First-principles data

tetragonal Ga2TeS2 in I4_1md, No. 109 by r2SCAN+rVV10 => shear modulus 24 GPa, Young's modulus 57 GPa
monoclinic ordered Ba0.5Sr0.5CeO3 in P2_1/m, No. 11 by DFT (r2SCAN) => shear modulus 52 GPa, Young's modulus 137 GPa